DFT results

Task: estimate the SevenNet-0+D3(BJ) (machine-learned potential) result for LaO8Si2Ta in I-4m2, #119.
Answer: volume per atom 12 Å³ per atom

Q: What does LDA give for Ga2SSe in P3m1, #156?
A: The volume per atom is 22 Å³ per atom.